Al1 As1 Ga1 Sb1(0 1 0) (Pmc2_1), film thickness 14.4 Å / r²SCAN / CBM depth below vacuum 4.25 eV